double perovskite strontium aluminum niobate (under uniaxial strain of -0.8% in the [110] direction) was studied in r²SCAN+D3(BJ)-ATM, where its E_strain equals 0.718 meV/atom and its σ_uniaxial (tensile > 0) equals -2.460 GPa.
AgLiIn2Se4 in I-4 (on the lattice of NaLiIn2Se4) was studied in DD-r²SCANH, where its calculated energy gap equals 2.01 eV.
In3Ga3P4Sb2 in P3m1, #156 (shear strain of +3% between the [11-20] and [1-100] directions) was studied in PET-OMat-S (machine-learned potential) (remark: without LO-TO splitting), where its top zone-centre optical mode equals 336 cm-1.
Mg2Hf2AsP3 in Pm, #6 was studied in DFT (PBEsol), where its mean density of states in a window of roughly ±0.2 eV centred on EF equals 0.183 states/eV per atom.